Calculated properties

Task: estimate the r2SCAN result for Tc6Sn2Sb3As9 (space group C2).
Answer: ε∞ 24.45

Task: estimate the HSE06 result for ZnCuP (space group F-43m).
Answer: ε∞ 14.98, lowest optical phonon frequency ω_opt(Γ) 112 cm⁻¹ and highest Γ-point phonon frequency including LO–TO splitting 289 cm⁻¹